1. Ag2Cr2O7 (P-1): HSE06 theoretical smallest direct gap 2.55 eV, theoretical Eg^SOC 2.46 eV
2. Ba2PdSn3 (#69): r2SCAN shear modulus 22.5 GPa, Young's modulus 57.5 GPa, Poisson ratio 0.28, calculated density 6.15 g/cm3, bulk modulus 40.0 GPa, A^U 0.39